Calculated properties

wurtzite GaN in P63mc, Cd on Ga's site next to a vacancy of N, charge +1, spin 1/2, about Cs symmetry, nucleus: Ga with 3 N at 1.89 Å, 3.24 Å from the atom with the most spin / r2SCAN on HSE06 geometries (remark: this charge is never the stable one; the isotropic part lacks core polarization; in a test radical the isotropic part was over 25% off the all-electron value) / isotropic ⁶⁹Ga hyperfine coupling a: -21.1 MHz / axial ⁶⁹Ga hyperfine coupling b (A∥ = a + 2b): 19.3 MHz